* polar o-phase (Pca21) Hf0.5Zr0.5O2 (101) film with 8 layers of metal ions and vacuum on both sides, Ps along c, interleaved Hf and Zr atomic layers, H⁺(ads) on the negative surface and OH⁻(ads) on the positive, 1 each per 37 Å² cell: r²SCAN+rVV10 (remark: not checked against measurements) polar displacement in the middle of the film as a fraction of the bulk value, along the bulk displacement direction 113 %, mid-film cation–anion polar displacement (in-plane magnitude) 0.232 Å, polar shift of the cation sublattice against the anion sublattice at the slab center, toward the positive face 0.229 Å